crystal  space group  method  calculated Eg^dir [eV]
Cr2MnAg2Se6  C2/m, monoclinic  HSE06  0.46